Q: What does SOGGA11 give for ordered LiAl0.5Ga0.5Se2 (space group No. 82)?
A: The conduction-band effective mass is 0.82 m₀.

Q: What does r²SCAN give for Ca2PdPtH8 (space group No. 12) (remark: doubtful)?
A: The conduction-band effective mass is 0.30 m₀.

Task: estimate the r²SCAN+D3(BJ)-ATM result for Au2SiS3 (space group No. 36).
Answer: conduction-band effective mass 0.44 m₀

Task: estimate the rVV10 result for HfZr2S4Se2 (space group Cm) (remark: doubtful).
Answer: conduction-band effective mass 0.63 m₀

Task: estimate the PBEsol+D3(BJ) result for ZnPSe3 (space group No. 148).
Answer: conduction-band effective mass 0.16 m₀

Task: estimate the PBEsol+D3(BJ) result for RbAu3S2 (space group No. 164) (remark: doubtful: it relaxed to a cell whose proportions differ from the given one's by over 8%).
Answer: conduction-band effective mass 0.34 m₀

Task: estimate the rVV10 result for ordered Zr0.5Ti0.5Se1.5S1.5 (space group No. 6).
Answer: conduction-band effective mass 0.46 m₀

Q: What does PBEsol give for ordered Hf0.5Ti1.5SnC3 (space group No. 156) (remark: doubtful)?
A: The conduction-band effective mass is 0.66 m₀.

Q: What does r²SCAN give for Cs2Mg2SbBi (space group P4mm)?
A: The conduction-band effective mass is 0.30 m₀.

Task: estimate the LDA result for GaB3N4 (space group No. 215).
Answer: conduction-band effective mass 0.51 m₀

Task: estimate the mTASK result for ordered CsLiS0.5Se0.5 (space group No. 99).
Answer: conduction-band effective mass 0.57 m₀

Q: What does LDA give for K3SeO4H (space group No. 215)?
A: The conduction-band effective mass is 1.93 m₀.

Q: What does MGGAC give for In3NbS4 (space group No. 217) (remark: doubtful)?
A: The conduction-band effective mass is 1.10 m₀.

Q: What does PBEsol give for KNaTeBr2Cl4 (space group No. 5)?
A: The conduction-band effective mass is 1.10 m₀.

Q: What does r²SCAN give for AgCd2AlSe4 (space group No. 121)?
A: The conduction-band effective mass is 0.13 m₀.

Task: estimate the rVV10 result for ZnAsS3 (space group C2/m).
Answer: conduction-band effective mass 0.20 m₀

Q: What does r²SCAN give for Ca2MgPAs (space group No. 36)?
A: The conduction-band effective mass is 0.38 m₀.

Task: estimate the PBEsol result for LiCa2AgF6 (space group R3).
Answer: conduction-band effective mass 0.65 m₀

Task: estimate the HSE12s+SOC result for RbTlSe (space group R3m).
Answer: conduction-band effective mass 0.42 m₀

Q: What does PBEsol give for LiAlTe2 (lithium aluminum ditelluride) (space group No. 164)?
A: The conduction-band effective mass is 0.25 m₀.

Q: What does LDA give for ordered PbSe0.8Te0.2 (space group No. 160)?
A: The conduction-band effective mass is 0.55 m₀.

Task: estimate the PBEsol result for RbKNa4H6 (space group No. 12).
Answer: conduction-band effective mass 0.62 m₀

Q: What does PBEsol give for LuCN2F (space group Cmcm)?
A: The conduction-band effective mass is 0.53 m₀.

Q: What does mBEEF give for SrMgZn2H4F4 (space group No. 65)?
A: The conduction-band effective mass is 0.43 m₀.

Q: What does PBEsol give for BaSrHfS4 (space group P21/m)?
A: The conduction-band effective mass is 0.61 m₀.

Task: estimate the mBEEF result for NaAgS (space group No. 129) (remark: doubtful: the cell isn't fully relaxed).
Answer: conduction-band effective mass 0.20 m₀

Task: estimate the SCAN+rVV10 result for InAsO4 (indium orthoarsenate) (space group No. 88).
Answer: conduction-band effective mass 0.22 m₀

Q: What does r²SCAN give for Mg5ZnS2Te4 (space group No. 156)?
A: The conduction-band effective mass is 0.23 m₀.

Q: What does rev-vdW-DF2 give for ZnCdAt4 (space group I-4) (1 + 1 superlattice)?
A: The conduction-band effective mass is 0.18 m₀.

Task: estimate the LDA result for Mg3SSe2 (space group No. 156).
Answer: conduction-band effective mass 0.21 m₀

Q: What does PBEsol+D3(BJ) give for Sr2ZnNAs (space group No. 11) (remark: doubtful)?
A: The conduction-band effective mass is 0.13 m₀.

Q: What does rev-vdW-DF2 give for WTeCl4 (space group No. 2) (remark: doubtful)?
A: The conduction-band effective mass is 2.23 m₀.